{"compound": "4H-carborundum", "system": "titanium interstitial defect, μ_tot(q = +2) = 2 μB, μ_tot(q = +1) = 3 μB", "method": "hybrid DFT (HSE06)", "(+2/+1) level relative to the valence band maximum [eV]": 1.91, "(+2/+1) level's depth below the conduction band minimum [eV]": 1.23}
{"compound": "H_N in free-standing monolayer h-BN", "method": "dielectric-dependent range-separated hybrid r2SCAN", "remark": "such values missed their lab check", "(+2/+1) level relative to the valence band maximum [eV]": 0.66, "absolute (+2/+1) transition level (vacuum level = 0) [eV]": -7.19, "(+1/0) level relative to the valence band maximum [eV]": 1.48, "absolute (+1/0) transition level (vacuum level = 0) [eV]": -6.36, "(0/-1) level relative to the valence band maximum [eV]": 6.75, "absolute (0/-1) transition level (vacuum level = 0) [eV]": -1.09}